missing oxygen atom in amorphous Ga-Sn-Zn oxide with Ga, Sn and Zn in the atomic ratio 1:2:4, EF = E_CBM, μ = ½E(O₂)
functional: HISS
remark: a learned potential made the glass; not checked against measurements; some of its traps are shallow in r2SCAN, and may ionise in a larger cell
standard deviation over sites of the formation energy (charge 0): 0.74 eV

V_O defect in amorphous Ga-Sn oxide, Ga/Sn = 1/1, EF = E_CBM, μ = ½E(O₂)
functional: HSE06 (relaxed in HSE06)
remark: a learned potential made the glass; not checked against measurements
standard deviation over sites of the formation energy (charge +2): 0.83 eV

an O vacancy holding one H in amorphous InGaZnO4 (cooled at 270 K/ps), Fermi level at the conduction band minimum, against ½O2 and ½H2
functional: r2SCAN
remark: a learned potential made the glass; not checked against measurements; some of its traps are shallow in r2SCAN, and may ionise in a larger cell; at some sites another trap is over 1 eV lower
standard deviation over sites of the formation energy (charge -1): 0.52 eV

an O vacancy holding one H in amorphous In-Si oxide (In:Si = 14:1), Fermi level at the conduction band minimum, against ½O2 and ½H2
functional: r2SCAN
remark: a learned potential made the glass; not checked against measurements; some of its traps are shallow in r2SCAN, and may ionise in a larger cell; at some sites another trap is over 1 eV lower
standard deviation over sites of the formation energy (charge -1): 1.1 eV